Formula	Symmetry	Case	observed	Method	Remark	Calculated energy band gap [eV]
hexagonal PtIrMn<sub>6</sub>	P-6m2	(0001) in-plane biaxial strain of +1.5%, no out-of-plane cell relaxation	-	r2SCAN	-	0.00
cubic ordered BeTe<sub>0.25</sub>Se<sub>0.75</sub>	P-43m	-	-	HSE06@PBE	-	2.80
2H-SnS2	P-3m1	+1% uniaxial strain along [1-100], other dimensions held	SnS2 (P-3m1): band gap = 2.22 eV (single crystal, n-type, grown by chlorine vapor transport)	GW (G0W0@PBE)	-	2.01
hexagonal ordered AlSe<sub>0.5</sub>S<sub>0.5</sub>	P-6m2	-	-	GW (G0W0@PBE)	-	2.12
trigonal Cu<sub>2</sub>NiCo	P3m1	-	-	rSCAN	-	0.00
zincblende HfC	F-43m	-	-	GW (G0W0@PBE)	doubtful: the step to a band edge, which was taken from another method's bands, may not hold here	0.69
rhombohedral NaScF<sub>4</sub>	R-3m	+2.4% uniaxial deformation along [0001], cell otherwise fixed	-	WC	-	6.08
Na3SbO4	P-43n	+2% biaxial strain in the (111) plane	-	PW91	-	2.14